Computed values

DFT (r2SCAN) gives monoclinic Cu2MoO5 [C2/m] (remark: without LO-TO splitting) a maximum zone-center phonon frequency (no LO-TO splitting) of 933 cm^-1. DFT (r2SCAN) predicts that orthorhombic Mg3MoN4 [Pmn2_1] (at 600 kelvin) has a phonon frequency at which cumulative κ_lat reaches 50% of the total of 93 cm^-1 and a phonon frequency at which cumulative κ_lat reaches 90% of the total of 234 cm^-1.